{"compound": "Si vacancy near the relaxed Si0.75Ge0.25(001)/SiO2 interface", "system": "7.9 Å into Si0.75Ge0.25 from interface no. 1, site having 1 Ge and 3 Si atoms as bonding partners", "method": "HSE06 hybrid DFT", "remark": "one site in one model; one charge is only metastable; this method missed its lab check", "vertical trap level above EV of Si0.75Ge0.25, charge state +2 → +1 [eV]": -0.15, "ionic relaxation energy in charge state +1 after a vertical transition from charge state +2 [eV]": 0.15, "vertical trap level above EV of Si0.75Ge0.25, charge state +1 → +2 [eV]": -0.48, "ionic relaxation energy in charge state +2 after a vertical transition from charge state +1 [eV]": 0.18, "mass-weighted displacement ΔQ between charge states +2 and +1 [amu^½ Å]": 3.7}
{"compound": "elementary step CCCC(CF)O* → CCCC(C)O* + F* on the Al/Cu-terminated η2-CuAl(001) surface, with cell axes ordered b < c < a", "method": "r²SCAN+rVV10//rev-vdW-DF2", "remark": "the same calculation in rev-vdW-DF2 missed its lab check; the surface itself rearranges", "barrier height from the adsorbed reactant to the transition state [eV]": 0.13}
{"compound": "3C-carborundum", "space_group": "F-43m, #216", "system": "point defect Fe_Si, net magnetization 2 μB (q = +2), 1 μB (q = +1)", "method": "HSE06 hybrid DFT", "remark": "the spin is unsure; such barriers missed their lab check, and real ones can be far lower", "ΔEb for hole capture, q = +1 (classical, from potential energy curves along the configuration coordinate) [eV]": 0.00, "Marcus-theory energy barrier to hole capture, initial charge +1 [eV]": 0.00}
{"compound": "the reactant complex of the gas-phase ligand exchange ReCl5 + Al(CH3)3 → Re(CH3)Cl4 + Al(CH3)2Cl", "system": "triplet", "method": "ωB97X-D3(BJ)", "d(Al–Cl) for the bond formed by the reaction [Å]": 2.57, "Mayer bond order of the Al–Cl bond formed in the reaction": 0.27}